First-principles data

[r²SCAN-D4/SMD//B3LYP-D4] hydrolytic Si–O scission aided by H2SO4(aq) in the Si(OSiH3)2(CH3)-OSiH3 cluster representing a low-k SiCOH dielectric, explicit solvation by 3 extra waters, 1 molar etchant in preassociated form, associative channel (remark: this method missed its lab check): effective activation Gibbs energy at 25 °C (maximum rise above the lowest preceding minimum, reactants included) = 88.8 kJ mol⁻¹, log10 of the per-bond transition state theory rate in s⁻¹ at 25 °C with 1 M preformed etchant complex = -2.8